Computed values

Crystal & Symmetry & System & Functional & Remark & Result \\
\hline
VRh & P4/mmm, #123 & (101) surface plane, t_film = 6.5 Å & r2SCAN & - & density of states within about 0.2 eV of the Fermi level 1.131 states/eV per atom \\
Sr2Pd2Ga & Fdd2, #43 & (100) surface plane, t_film = 10.1 Å & PBEsol & - & density of states within about 0.2 eV of the Fermi level 0.701 states/eV per atom \\
Mn2Rh3Sb & P-3m1 & (10-10) surface, 7.5 Å film & HSE06 & - & density of states within about 0.2 eV of the Fermi level 0.408 states/eV per atom; spin polarisation near the Fermi level -23.23 %; largest spin moment on one atom 4.418 μB \\
Y5Cu4Al & P4/mmm, #123 & (101) surface plane, t_film = 10.1 Å & PBEsol & doubtful & density of states within about 0.2 eV of the Fermi level 0.949 states/eV per atom \\
MoIr & P4/mmm, #123 & (110) surface plane, t_film = 7.7 Å & PBEsol & - & density of states within about 0.2 eV of the Fermi level 1.021 states/eV per atom \\
Ru2PtGa3 & - & (010) film, roughly 13 Å in thickness, corresponding to a {110} face of the cubic parent & LDA & doubtful & density of states within about 0.2 eV of the Fermi level 0.479 states/eV per atom \\
La2NiCuGe2 & P-6m2 & (11-20) surface, 8.3 Å film & r²SCAN+rVV10 & - & density of states within about 0.2 eV of the Fermi level 0.833 states/eV per atom \\
MgHf2In3 & P4/mmm, #123 & (110) surface plane, t_film = 6.6 Å & PBEsol & doubtful & density of states within about 0.2 eV of the Fermi level 0.759 states/eV per atom \\